Simulation summary

beta-gallium oxide, Ga_i-N_O pair, net charge +2, O and Ga sites with coordination numbers 3 and 4 respectively, near-Cs geometry of C1 symmetry by HSE06 at r2SCAN's lattice -> mean N–Ga distance (defect N to 2 Ga neighbours) 1.829 Å
IGZO (P2/m), N_O-N_O pair, row-type Ga/Zn arrangement, net charge: -1, defect symmetry: C1 by RPBE at r2SCAN's lattice -> average N–Ga bond length (2 bonds) for the defect N atom closer to its nearest Ga 1.893 Å, mean bond length d_N–Ga over 2 bonds of the defect N whose shortest bond to Ga is the longer of the two 1.894 Å